Computed values

* Ru(MeCp)2/HCHO thermal ALD of Ru on Ru(0001), doses: 10 Pa for 2 s then 100 Pa for 10 s, with 5 s purges: a mean-field microkinetic model on optB88-vdW//rev-vdW-DF2 (worse than guessing on published processes) (remark: this model missed its lab check; the model has no sink for the precursor's carbon, so any that stays limits growth; no growth of Ru, with solid C favoured; that may be false, as this functional puts deposition too far uphill) net growth per cycle of ruthenium at a deposition temperature of 100 °C 0.00 atoms/nm², net growth per cycle of ruthenium at a deposition temperature of 200 °C 0.00 atoms/nm², net growth per cycle of ruthenium at a deposition temperature of 300 °C 0.00 atoms/nm², net growth per cycle of ruthenium at a deposition temperature of 400 °C 0.00 atoms/nm²